Simulation summary

Formula; Symmetry; System; Method; Remark; Result
Si-N bond-breaking reaction in wet etching of silicon nitride (modeled as a Si(NH2)3-N(SiH3)2 cluster) by aqueous HF2⁻ with NH4⁺; -; microsolvated by 3 additional H2O, c(preassociated etchant) = 1 mol/L, associative path; PBE0-D3(BJ)/SMD//B3LYP-D4; "this method missed its lab check; probably overstates the barrier, as another protonated group would leave first; a lower path may exist; ωB97M-V's Si-N barriers are far below those from measured etch rates"; "Gibbs free energy barrier at 25 °C (largest rise from the reactants or any preceding minimum, including off-path minima) 96.0 kJ mol⁻¹; decadic logarithm of the Eyring–Polanyi rate per bond in s⁻¹ at 25 °C with the pre-formed etchant complex at 1 mol dm⁻³ -4.0"
Si(111), with one H on each top Si atom; -; etch step (*Si)GeH3 + HF(g) + H2O(g) → *SiH + GeH3F(g) + H2O(g) (HF breaking the last Ge-Si back bond, with H2O as the proton's relay), 1.15 nm² cell; HSE06-D3(BJ)//r2SCAN+rVV10 with a CCSD(T) cluster correction; not checked against measurements; "co-adsorption energy of the two reactant molecules (negative if bound) -0.59 eV; reaction energy ΔEr (free reactants → free products) 0.08 eV; energy of the adsorbed products relative to the separated reactants -0.41 eV; ΔE for desorbing both volatile reaction products 0.49 eV"
gas-phase dissociative electron attachment e⁻ + GaMe(nPr) → GaMe + nPr⁻; -; -; B2GP-PLYP-D3(BJ)//ωB97X-D3(BJ); not checked against measurements; reaction threshold energy from thermochemistry at 0 K 1.36 eV
reaction Mo(PhEt)2* → Mo(cyclo[C(CHCH3)CHCHCHCHCH])(PhEt)* + H* on Mo(321); -; PhEt: ethylbenzene; harmonic transition-state theory on optB88-vdW//rev-vdW-DF2; "the same calculation in rev-vdW-DF2 missed its lab check on barriers; close to its periodic image, so may depend on the cell's size"; log10 of the reverse rate constant in s⁻¹ at 300 °C, per site at unit coverages 2.9
α-cristobalite SiO2(101) with 4.9 single silanols per nm²; -; "C atom (in C7H20HfN3; bonded to 2 H, N and C; one of 2 alike) of the adsorbed product of the step O-Hf(NEtMe)3* + MeNH2 → O-Hf(NHMe)(NEtMe)2* + HNEtMe (earlier: Hf(NEtMe)4 binds at O-H and loses NEtMe as HNEtMe), coverage 0.61 per nm²"; PBEsol ΔSCF on r2SCAN+rVV10 geometries; "its lab check passed, but had no case like this; the product may have lower forms"; C 1s BE (vs. E_vac of the adsorbate-free surface, one-point calibration to experiment) 290.64 eV
amorphous HfO2 with 6.7 OH/nm²; -; "reaction O-H* + Hf(MeCp)2Me(OMe) → O-Hf(MeCp)2Me* + MeOH (Hf(MeCp)2Me(OMe) = methoxo(methyl)bis(methylcyclopentadienyl)hafnium) at a full inhibitor layer of acetic acid (bound by AcOH + OH* → C2H3O2* + H2O; 6.7 per nm²), less one molecule per cell,, supercell area 1.19 nm², p_gas = 10 Pa"; transition-state theory on HSE06-D3(BJ)//r2SCAN+rVV10; "not checked against measurements; a surface atom is drawn up, over an unknown barrier; an unconfirmed saddle; one patch of a glass that a learned potential made; with estimated vibrations"; "Arrhenius activation energy at 250 °C, relative to the adsorbed state 1.57 eV; base-10 logarithm of the unimolecular rate constant from the adsorbed state in s⁻¹ at 250 °C -4.3; log10(k_rev/s⁻¹) at 250 °C 7.0; log10 of the reaction probability per surface collision at 250 °C -16.1"
a-InGaZnO4 (cooling rate 270 K/ps); -; "O atom (bonded to 2 In and 1 Ga; to 3 In and 1 Ga without the defect; 3.61 Å from the defect) at interstitial H (charge -1; as a hydroxyl; nearest metals Ga at 2.5 Å, In at 2.7 Å, Zn at 3.0 Å, In at 3.4 Å and In at 3.5 Å)"; LAK on r2SCAN geometries; "such values missed their lab check; a learned potential made the glass; it may ionize in a larger cell; metals trap two of the electrons, and in HSE06 such forms are almost never as stable as charge +1; the sign means little, as η is near 1"; C_Q(¹⁷O) -4.31 MHz
Mo in place of one N atom in the top plane of the TiN(100) surface; -; Mo does not stay on-site when relaxed; rev-vdW-DF2; this method missed its lab check on pure metals; "substitution energy (Mo taken from solid Mo, N returned to gaseous NH3 minus 3/2 H2) 5.12 eV; energy of the impurity at this site relative to the same kind of site 4.3 Å deep (negative means more stable here) -4.90 eV"
pair of neutral In and Xe atoms in vacuum; -; head-on impact, CM-frame energies, lowest electronic state obtained; scalar-relativistic LDA; not checked against measurements; "distance of closest approach r0 at E = 1000 eV 0.736 Å; distance of closest approach r0 at E = 3000 eV 0.530 Å"
CH4 adsorbed on Ru(10-15); -; -; RPBE//rev-vdW-DF2; the same calculation in rev-vdW-DF2 missed its lab check; binding energy to the surface (negative if bound) 0.09 eV
wurtzite GaN with charge-compensating vacancies on 2.08% of cation sites and 2.08% of N sites; -; stress-free conditions, Ga47N47 computational cell, concerted polarization reversal of the whole cell via the layered hexagonal geometry; DFT-r2SCAN; "the same calculation in r2SCAN+rVV10 missed its lab check; real films switch at far lower fields"; "intrinsic coercive field from the maximum slope of the switching path, forward 39.7 MV/cm; homogeneous-switching coercive field from the path's steepest slope, backward 39.7 MV/cm"
aqueous Si-Br bond hydrolysis in the halogen-etched Si model cluster SiH2(SiH3)-Br; -; associative pathway in pure water, 3 extra explicit H2O; r2SCAN-D4/SMD//B3LYP-D4; "this method missed its lab check; no saddle was found, so a constrained structure stands in for it"; ΔG of TS1 for Si-O bond formation at 25 °C with respect to the separate reactants 24.1 kJ mol⁻¹
gaseous CdI; -; -; PBE0-D3(BJ); -; "Cd-I internuclear separation (center-ligand) 2.688 Å; q_IAO of the central Cd 0.65 e; Bader partial charge on the Cd centre 0.43 e"
RhCp(CO)2 adsorbed on Rh(111) precovered with 10.2 O per nm²; -; 1.57 nm² cell; r2SCAN+rVV10//rev-vdW-DF2; "the same calculation in rev-vdW-DF2 missed its lab check on clean surfaces; it may split as it lands; the slab's lower magnetic state isn't used"; adsorption energy relative to that on the clean surface (positive = destabilized) 0.65 eV
a-InGaZnO (In:Ga:Zn = 1:1:2); -; "O atom (bonded to 2 In and 2 Zn; 3.44 Å from the defect) at an O vacancy holding one H (charge -1; as H on metal; the missing O was bonded to 2 In and 2 Zn; nearest metals In at 1.7 Å, Zn at 1.9 Å, Zn at 2.0 Å, Zn at 2.6 Å and Zn at 3.3 Å)"; LAK on r2SCAN geometries; "such values missed their lab check; a learned potential made the glass; it may ionize in a larger cell; metals trap two of the electrons, and in HSE06 such forms are almost never as stable as charge +1; includes a lasting rearrangement of the glass"; C_Q(¹⁷O) 2.75 MHz
single Rh atom on freestanding monolayer h-BN with one N vacancy; -; -; RPBE on r2SCAN+rVV10 geometries; the same calculation in r2SCAN+rVV10 missed its lab check; "binding energy at the most stable site, relative to the free atom (positive = bound) 6.64 eV; transition-state energy for penetration relative to the free atom -2.40 eV; energy at the most stable site relative to an adatom on the pristine sheet -6.05 eV; energy relative to an adatom on the pristine sheet at the transition state for passing through -1.81 eV"
exchange reaction BCl3(g) + AlH3(g) → BHCl2(g) + AlH2Cl(g); -; -; transition-state theory with Eckart tunneling on r2SCAN-D4//ωB97X-D3(BJ); "not checked against measurements; in ωB97M-V at 300 °C it's limited by collisions, so only an upper bound; overstated, as the saddle lies below the reactants; a second search found a slower path, over a saddle"; "log10 rate constant (cm3 molecule-1 s-1, 100 °C, high-P limit) -9.3; log10 rate constant (cm3 molecule-1 s-1, 200 °C, high-P limit) -9.3; log10 rate constant (cm3 molecule-1 s-1, 300 °C, high-P limit) -9.3; log10 rate constant (cm3 molecule-1 s-1, 400 °C, high-P limit) -9.2"
O vacancy with added N near the amorphous Al2O3/amorphous SiO2 interface; -; 1.2 angstroms inside the Al2O3 (amorphous) from interface 1; HISS; "one site in one model; the same calculation in HSE06 missed its lab check"; (0/-1) charge transition level above the a-Al2O3 VBM 3.03 eV
the reaction MoCl4* + SiI3* → MoCl3* + SiClI3* on Si-terminated Mo3Si(110); -; -; RPBE//rev-vdW-DF2; -; ETS − EIS, with the reactants adsorbed separately as the initial state 1.17 eV
SiI3N(CH3)2_ads → SiI2N(CH3)2_ads + I_ads on silicon-terminated tetragonal WSi2(112); -; -; harmonic transition-state theory on RPBE//rev-vdW-DF2; -; "log10 of the reverse rate constant in s⁻¹ at 300 °C, per site at unit coverages -3.8; log10 of the fraction of gas-phase collisions with the surface that lead to reaction at 300 °C -13.1"
amorphous In-Ga-Zn oxide (In:Ga:Zn = 1:1:4); -; "Zn atom (neighbours O at 1.96, 2.00 and 2.07 Å; nearest metal Zn at 2.71 Å; 1.64 Å from the defect) with the most spin in its sphere at an O vacancy (charge +1; the missing O was bonded to 1 In and 2 Zn; nearest metals Zn at 1.6 Å, Zn at 1.7 Å, Zn at 2.7 Å, In at 3.0 Å and In at 3.1 Å)"; HSE06 on r2SCAN geometries; "not checked against measurements; a learned potential made the glass; it may ionize in a larger cell; the isotropic part lacks core polarization; this form is never the stable one in HSE06"; "isotropic ⁶⁷Zn hyperfine coupling constant 363 MHz; ⁶⁷Zn HFC tensor principal value of least magnitude 351 MHz; zinc-67 principal hyperfine parameter A of intermediate magnitude 353 MHz; ⁶⁷Zn hyperfine principal value (largest in magnitude) 384 MHz"
the gas-phase dissociative electron attachment e⁻ + Rh(acac)3 → Rh(acac)2⁻ + acac; -; acac: acetylacetonato; r2SCAN-D4//ωB97X-D3(BJ); not checked against measurements; reaction threshold energy from thermochemistry at 0 K 1.69 eV
baddeleyite (zirconia); -; phosphorus atom occupying a zirconium lattice site (P(Zr)), at the chemical-potential limit giving the lowest formation energy, Δμ(P) = 0 eV, Δμ(Zr) = -4.18 eV (elemental references); r2SCAN with HSE06 band edges; not checked against measurements; "formation energy E_f of the defect with charge +1 for a Fermi level at the top of the valence band -0.47 eV; formation energy E_f of the defect with charge 0 for a Fermi level at the top of the valence band 3.17 eV; formation energy E_f of the defect with charge -1 for a Fermi level at the top of the valence band 5.96 eV; defect formation energy E^f for a mid-gap Fermi level 2.13 eV"
pair of neutral Ca and Pb atoms in vacuum; -; best candidate found for the electronic ground state; scalar-relativistic r2SCAN; -; "gap from the lowest to the next electron configuration found with the atoms 1.3 Å apart 0.67 eV; gap from the lowest to the next electron configuration found with the atoms 1.4 Å apart 0.71 eV; gap from the lowest to the next electron configuration found with the atoms 1.5 Å apart 0.64 eV; gap from the lowest to the next electron configuration found with the atoms 1.6 Å apart 0.53 eV; gap from the lowest to the next electron configuration found with the atoms 1.8 Å apart 0.27 eV; gap from the lowest to the next electron configuration found with the atoms 2 Å apart 0.14 eV"
NiAl; Pm-3m; free-standing 1.29 nm thick (100) film, 9 atomic layers, both faces Al-terminated, with 6.1 N atoms/nm² adsorbed in an ordered layer on the top face, 300 K, current along [010], by projection on atomic spheres; DFT-r2SCAN; -; "ballistic conductance projected onto layer 6 from the top (Ni), normalised to the total 19.7 %; ballistic conductance projected onto layer 7 from the top (Al), normalised to the total 1.9 %; ballistic conductance projected onto layer 8 from the top (Ni), normalised to the total 20.5 %; ballistic conductance projected onto layer 9 from the top (Al), normalised to the total 3.5 %"
the gas-phase reaction HfCp2Cl2 + cyclo[NHSiH2NHSiH2] → Hf(NHSiH2NHSiH2Cl)Cp2Cl; -; "second reactant: a molecular model of a silazane ring of two Si; surface modeled: silicon nitride"; ωB97X-D3(BJ); a structure keeps a stray imaginary mode; "R_Si–N (reacting bond in reactant 2) 1.73 Å; BO_Mayer(Si–N) of the reacting bond in reactant 2 1.05; q_Hirshfeld(Si) at the reaction site in reactant 2 0.42 e"
InP (F-43m) with Se on 3.12% of the P sites (6.1×10²⁰ cm⁻³); -; periodic array of neutral dopants, at the undoped r2SCAN+rVV10 lattice, no spin-orbit coupling; HSE06 on r2SCAN geometries; not checked against measurements; "relative band velocity at EF (doped/undoped, with the dopant-array band-folding correction) 0.99; band-unfolding weight on the Fermi surface 98 %; Se-derived fraction of the band at the Fermi level EF 2.5 %; replaced-atom character of the undoped band at the Fermi surface 1.3 %"
gas-phase reaction BiH2(vinyl) → BiH + C2H4; -; -; PBE0-D3(BJ); -; "absolute value of the TS imaginary frequency 1014 cm⁻¹; breaking Bi-H bond length in the transition state 1.867 Å; breaking Bi-C bond length in the transition state 2.316 Å; transition-state C-H bond length (bond being formed) 1.498 Å"
gaseous RhH2F; -; name: fluorodihydridorhodium; PBE0-D3(BJ)//ωB97X-D3(BJ); not checked against measurements; E(neutral) − E(anion) at the anion's equilibrium geometry 2.73 eV
orthorhombic Pt3Ge2; Cmcm, #63; r²SCAN geometry, a < c < b setting; LAK; -; "ρ₀λ product along a (constant mean free path approximation) 9.27 ×10⁻¹⁶ Ω m²; (ρ₀λ)_b, constant mean free path 15.9 ×10⁻¹⁶ Ω m²; ρλ along the c axis at constant λ 16.4 ×10⁻¹⁶ Ω m²; ρ×λ figure of merit (constant mean free path, from the isotropic average of the conductivity tensor) 13.0 ×10⁻¹⁶ Ω m²"
gas-phase dissociative ionization e⁻ + Sn(tBu)(NMe2) → Sn(NMe2) + tBu⁺ + 2 e⁻; -; -; PBE0-D3(BJ)//ωB97X-D3(BJ); not checked against measurements; reaction threshold energy from thermochemistry at 0 K 8.51 eV
gas-phase protolysis Ru(EtCp)2 + N2H4 → Ru(NH2NH)(EtCp) + EtCpH; -; EtCpH: 1-ethylcyclopentadiene; PBE0-D3(BJ)//ωB97X-D3(BJ); "the same calculation in ωB97M-V missed its lab check on activation energies; the saddle lies below the separated products; part of the path wasn't followed, so the barrier may be higher"; activation enthalpy ΔH‡ at 298 K for the singlet pathway from isolated reactants 179.2 kJ mol⁻¹